CH3Br adsorbed on Si-terminated NbSi2(10-12) was studied in optB88-vdW//rev-vdW-DF2 (remark: the same calculation in rev-vdW-DF2 missed its lab check on binding energies), where its Gibbs adsorption energy within the harmonic approximation at 200 °C and 10 Pa equals 0.59 eV, its Gibbs adsorption energy within the harmonic approximation at 300 °C and 10 Pa equals 0.81 eV and its Gibbs adsorption energy within the harmonic approximation at 400 °C and 10 Pa equals 1.02 eV.

an M-phase (P21/c) HfO2 (-111) film with 5 layers of metal ions and vacuum on both sides (double-sided H2O adsorption, 5 per side per 44 Å² cell) was studied in r2SCAN on r2SCAN+rVV10 geometries (remark: not checked against measurements; some molecules are loosely bound and turn easily; sensitive to the arrangement of H), where its vacuum-level difference ΔE_vac between the two sides (absolute value) equals 0.00 eV.

the gas-phase reaction ZnMeBr → ZnMe + Br was studied in r2SCAN-D4//PBE0-D3(BJ), where its reaction enthalpy for bond cleavage at 298 K equals 400.1 kJ mol⁻¹.

2-atom Au cluster on the W(110) surface (unreacted with the surface) was studied in r2SCAN+rVV10 (remark: this method missed its lab check), where its energy of the heaped or upright form less the flat-lying form equals 2.14 eV.

Within transition-state theory on rev-vdW-DF2//r2SCAN+rVV10, the reaction Hf(NMe2)4 → Hf(NMe2)3* + NMe2* (Hf(NMe2)4 = tetrakis(dimethylamido)hafnium) at a full inhibitor layer of ethanol (bound by EtOH → C2H5O* + ½ H2; 4.7 per nm²) on bare Cu(111) (1.48 nm² cell, gas at 10 Pa) (remark: not checked against measurements; a product has no bond to the surface, and might desorb; from a constrained structure, not a true saddle; includes a rearrangement of the surface; the inhibitors move aside, over an unknown barrier; the product can fall back, so it assumes a further step that takes 1 s; with estimated vibrations) is found to have a log₁₀ of the net reaction rate per surface site (s⁻¹) at 150 °C, side reactions ignored of -16.8, a log₁₀ of the net reaction rate per surface site (s⁻¹) at 250 °C, side reactions ignored of -14.7 and a log₁₀ of the net reaction rate per surface site (s⁻¹) at 350 °C, side reactions ignored of -13.3.

the reaction Ti(N(CH3)2)4* → Ti(CH3NCH2)(N(CH3)2)3* + H* on Si-terminated C49-TiSi2(021) (axes a < c < b) was studied in harmonic transition-state theory on rev-vdW-DF2 (remark: this method missed its lab check on barriers), where its 200 °C forward rate constant, log10(k/s⁻¹) equals 4.1, its 300 °C forward rate constant, log10(k/s⁻¹) equals 5.7, its 400 °C forward rate constant, log10(k/s⁻¹) equals 6.8, its log₁₀(k_−1/s⁻¹), reverse step, per site with θ = 1 for each reacting adsorbate, T = 300 °C equals -1.2 and its log10 of the reaction probability per incident gas molecule at 300 °C equals -3.6.

the reaction CHCHC* → CHC* + CH* on Si-terminated tetragonal WSi2(112) was studied in optB88-vdW//rev-vdW-DF2 (remark: not checked against measurements; the surface itself rearranges), where its reaction energy for separately adsorbed reactants and products equals 0.14 eV.

tetragonal Hf0.5Zr0.5O2:La,Ta (P42/nmc, 6.25% La and 6.25% Ta relative to all cations) (in-plane lattice fixed to the polar phase's (001) plane at -2% biaxial strain, most stable orientation of this phase, one Hf14Zr14La2Ta2O64 special quasirandom structure) was studied in r2SCAN+rVV10 (remark: this method missed its lab check; functionals disagree widely), where its εr^S (static, mean) equals 50.9, its static ε33^S/ε0 (axis 3 along both the film normal and the fourfold axis) equals 21.6, its lowest principal static κ at fixed strain equals 21.6, its intermediate principal static dielectric constant (strain-clamped) equals 61.1 and its highest principal static relative permittivity at constant strain equals 69.9.

the first intermediate in the aqueous cleavage of the Si-O bond of Si(OH)2-O in the ring Si(OH)2O(SiH2O)2 (a cluster model of strained SiO2) by acid hydrolysis with H3O⁺ (3 further explicit waters, etchant at 1 mol/L, associative path; at this point: adduct) was studied in B3LYP-D4/C-PCM, where its length of the Si–O bond to the leaving group equals 1.653 Å.

An O atom (of a hydroxyl; neighbours Ga at 1.90 Å (which has 4 O), Ga at 1.97 Å (6 O); H at 1.021 Å; 1.02 Å from the defect) at interstitial H (charge -1; as a hydroxyl; nearest metals Ga at 2.4 Å, Ga at 2.5 Å, Zn at 2.5 Å, Zn at 2.7 Å and In at 2.9 Å) in low-density a-InGaZnO4 (ρ = 5.53 g/cm³) was studied in DFT-r2SCAN (remark: not checked against measurements; a learned potential made the glass; metals trap two of the electrons, and in HSE06 such forms are almost never as stable as charge +1; includes a lasting rearrangement of the glass; without the cell's charged background, about 0.2 eV higher per unit of positive charge; with the core hole its sign may differ), where its initial-state ΔBE(O 1s) vs. the O mean in the defect-free film equals 0.42 eV and its initial-state ΔBE(O 1s) vs. the same atom without the defect equals 0.89 eV.

the reactant complex for the gas-phase reaction of MoCl5 with Si(O)(OSiH3)2 to form Mo(OSiCl(OSiH3)2)Cl4 (doublet; second reactant: a molecular model of a silanone, which is an Si=O; surface modeled: silica) was studied in ωB97M-V//ωB97X-D3(BJ) (remark: not checked against measurements), where its ΔH(298 K) relative to separated reactants equals -50.6 kJ mol⁻¹.

Sn_In at the (111) intrinsic stacking fault in InP (indium(III) phosphide) in F-43m (defect charge of +1) was studied in r2SCAN (VASP), where its Q_Bader(Sn), site nearest the fault plane equals 1.0 e, its distance from Sn on the site closest to the fault plane to its nearest P neighbor equals 2.540 Å, its Sn off-site displacement (site nearest the fault plane) equals 0.00 Å, its tin Bader net charge away from the fault (bulk-like site) equals 1.0 e, its smallest tin–phosphorus separation well away from the fault equals 2.541 Å and its off-site shift Δr(Sn) at a site remote from the fault equals 0.00 Å.

An ordered monolayer of the aminosilane C15H35NSi (O-H* + R-SiMe2(NMe2) → O-SiMe2R* + HNMe2, R = undecyl) on hydroxylated (0001) surface of α-Al2O3 with a bridging OH coverage of 15.3 per nm² (surface density 2.04 molecules per nm², 2 in each cell) was studied in rev-vdW-DF2 (remark: this kind of calculation missed its lab check), where its film thickness from the topmost atom of the uncoated substrate to the topmost atom of the monolayer, ignoring hydrogen equals 9.6 Å.

Within G₀W₀@r2SCAN + r2SCAN relaxation energies, substitutional rhenium on the silicon site in sinoite (disilicon dinitride oxide) (remark: spin-orbit coupling matters here, and is left out; less sure for a partly filled d or f shell; a charge may not be stable; an unsure finite-size correction; the carriers may be the host's own; the host's gap may be too narrow; not converged with the cell's size; not checked against measurements) is found to have an E(3-/4-) - E_VBM of 7.12 eV.

Within a collision-limit estimate on PBE0-D3(BJ), the gas-phase reaction WCl3(NH2)3 → WCl3(NH2)2 + NH2 (remark: not checked against measurements) is found to have a log10(k∞,max/s⁻¹) at 200 °C of -3.7, a log10(k∞,max/s⁻¹) at 300 °C of 0.2 and a log10(k∞,max/s⁻¹) at 400 °C of 2.9.

ion-pair production in the gas phase (e + CClI3 → CClI2⁺ + I⁻ + e) was studied in PBE0-D3(BJ)//ωB97X-D3(BJ) (remark: not checked against measurements), where its thermochemical reaction threshold ΔE(0 K) equals 6.18 eV.

Within LAK on r2SCAN geometries, an O atom (bonded to 3 In and 1 Zn; 3.59 Å from the defect) at interstitial H (charge +1; as a hydroxyl; nearest metals Zn at 2.4 Å, Zn at 2.4 Å, Zn at 2.5 Å, Zn at 2.7 Å and Zn at 2.8 Å) in a-InGaZnO (In:Ga:Zn = 1:1:4) (remark: such values missed their lab check; a learned potential made the glass; the sign means little, as η is near 1) is found to have a nuclear quadrupole coupling constant C_Q of ¹⁷O of -1.23 MHz.

Within r2SCAN+rVV10, a free-standing rutile (P42/mnm) TiO2(101) slab with 6 cation layers (2×1 supercell, 5 H2O adsorbed on each surface per 50 Å² cell) (remark: not checked against measurements; some molecules are loosely bound and turn easily; sensitive to the arrangement of H) is found to have an avg. bond length of OH bound to 2 cations (lower-E_vac face) of 2.02 Å, a mean Bader charge on OH coordinated to 2 cations on the lower-vacuum-level side of -0.62 e, a mean Bader charge of H2O bound to no cations (at the face with the lower vacuum level) of 0.02 e, a mean bond length of H2O with 1 nearest-neighbour cation at the face of lower vacuum energy of 2.18 Å and an average Bader charge of H2O bonded to 1 cation on the surface with the lower vacuum level of 0.02 e.

Experimentally, TiN (Fm-3m) at ambient pressure has a = 4.249 Å. Within DFT-r2SCAN, TiN (titanium mononitride) in Fm-3m (at a fixed hydrostatic pressure of −2 GPa) is found to have a unit cell dimension a of 4.241 Å.

Within DFT (LDA), polar orthorhombic (Pca21) Hf0.5Zr0.5O2 with Ga on 6.25% of the cation sites and compensating vacancies on 1.56% of the O sites ((001) film, +1% biaxial strain, Hf15Zr15Ga2O63 SQS cell, homogeneous polarization switching via the tetragonal phase) (remark: the same calculation in r2SCAN+rVV10 missed its lab check; the tetragonal structure is distorted; real films switch at far lower fields) is found to have an intrinsic coercive field from the maximum slope of the switching path, forward of 7.3 MV/cm and a backward intrinsic coercive field (maximum-slope estimate from the switching path) of 4.9 MV/cm.

Within HISS, an O vacancy near the interface of Hf0.5Zr0.5O2/SiO2 on Si(001) (3.7 Å into the amorphous Hf0.5Zr0.5O2 from interface 3, the second interface of SiO2 with Hf0.5Zr0.5O2, at a site bonded to 2 Hf + 1 Zr, Fermi level at the VBM of Si, against O2 molecules) (remark: one site in one model; not converged with the cell's size; not checked against measurements) is found to have an E_form(q = +1) of 5.93 eV.

Within r2SCAN + Landauer transport, the Σ73 (981)[-111] symmetric tilt grain boundary in bcc Mo (remark: this method missed its lab check) is found to have a Sharvin-corrected specific resistance of 0.500 fΩ m², an average reflection probability R of 36.8 % and a conductance per area from the Landauer formula of 0.7357 ×10¹⁵ S/m².

Within ωB97M-V//ωB97X-D3(BJ), the gas-phase reaction MoO2Br2 + C6H5OH → MoO2(OC6H5)Br + HBr (second reactant: a molecular model of a phenolic hydroxyl; surface modeled: an oxidised carbon mask, or a resist) (remark: not checked against measurements) is found to have a 298 K reaction enthalpy of 14.6 kJ mol⁻¹, a Gibbs free energy of reaction at 100 °C and 1 bar of 22.2 kJ mol⁻¹, a Gibbs free energy of reaction at 200 °C and 1 bar of 25.0 kJ mol⁻¹, a Gibbs free energy of reaction at 300 °C and 1 bar of 27.8 kJ mol⁻¹ and a Gibbs free energy of reaction at 400 °C and 1 bar of 30.7 kJ mol⁻¹.

(1-ethyl-1,4-cyclohexadiene)(ethylbenzene)ruthenium adsorbed on AlN(0001) with 75% of the surface Al atoms bearing NH2 and 25% bearing NH3 (1.00 nm² supercell) was studied in transition-state theory on r2SCAN+rVV10 (remark: not checked against measurements; crowded by its periodic images; the polar slab has an unscreened field), where its Arrhenius desorption activation energy of the intact molecule at 250 °C equals 0.81 eV, its log10 of the desorption prefactor of the molecularly adsorbed species in s⁻¹ at 250 °C equals 18.2, its base-10 logarithm of the rate constant for desorption of the intact molecule in s⁻¹ at 150 °C equals 8.5, its base-10 logarithm of the rate constant for desorption of the intact molecule in s⁻¹ at 250 °C equals 10.4, its base-10 logarithm of the rate constant for desorption of the intact molecule in s⁻¹ at 350 °C equals 11.6 and its base-10 logarithm of the rate constant for desorption of the intact molecule in s⁻¹ at 450 °C equals 12.5.

Within BEEF-vdW on rescaled rev-vdW-DF2 geometries, a single Sb-for-Sc substitution 0.2 Å under the mixed Al–Sc termination of Al3Sc(111) (relaxed Sb position: off-site) (remark: the same calculation in rev-vdW-DF2 missed its lab check on pure metals) is found to have a ΔE for host + SbH3(g) → host with Sb in place of one Sc + 3/2 H2(g) + Sc(s) of 0.14 eV and a ΔE_seg (this site minus the equivalent site at 4.9 Å depth) of -2.33 eV.

The nickel interstitial in 3R-molybdenum(IV) sulfide (best-case growth conditions for incorporation, μ_Ni = 0 eV with the elemental standard state as zero) was studied in r2SCAN+rVV10 with HSE06 band edges (remark: a lower state may be missing; the defect may not keep this charge in a larger cell; not checked against measurements), where its formation energy in the +2 charge state with the Fermi level at the valence band maximum equals 0.59 eV.

Within rev-vdW-DF2, CH2CHCHCH2(ads) → CH2CHCCH2(ads) + H(ads) on the Rh(111) surface (remark: not checked against measurements) is found to have a reaction energy for separately adsorbed reactants and products of -0.04 eV.

Within r2SCAN+rVV10, an M-phase (P21/c) ZrO2 (111) film with 5 layers of metal ions and vacuum on both sides (with 4 NH in place of 4 O per face in a 49 Å² surface unit cell) (remark: not checked against measurements) is found to have a relative change in interlayer spacing from the bulk value for cation layers 1 and 2 (layer 1 at the surface, mean of the two faces) of -1.2 % and a relative change in interlayer spacing from the bulk value for cation layers 2 and 3 (layer 1 at the surface, mean of the two faces) of 0.0 %.

Within scalar-relativistic r2SCAN, a single gas-phase pair of neutral N and Al atoms (lowest-lying state found, classical elastic scattering, repulsive part of the interaction, vs. relative kinetic energy) (remark: not checked against measurements) is found to have a transport cross section at 100 eV of 1.85 Å², a transport cross section at 300 eV of 0.922 Å², a transport cross section at 1000 eV of 0.391 Å² and a transport cross section at 3000 eV of 0.145 Å².

interstitial H in amorphous In-Ga-Zn oxide (In:Ga:Zn = 1:3:6) was studied in HISS (remark: a learned potential made the glass; not checked against measurements), where its sample-to-sample standard deviation of the transition level ε(+1/-1) between the lowest-energy sites of the respective charge states, with only the hydride counted at q = -1 equals 0.19 eV.

Within RPBE//rev-vdW-DF2, the reaction Si3H8* + F* → SiH3SiH2SiH2* + HF* on Si-terminated TaSi2(10-12) (remark: not checked against measurements) is found to have a reaction energy for separately adsorbed reactants and products of 0.47 eV.

The reaction CH3* + H* → CH4(g) (recombinative desorption) at two neighbouring atoms of a step's edge (C-CH3 and C-H) on otherwise H-passivated 4H-SiC(0001) surface with bilayer-high steps (2.62 nm² surface cell) was studied in r2SCAN+rVV10 (remark: not checked against measurements), where its reaction energy ΔEr to the isolated products equals 2.93 eV.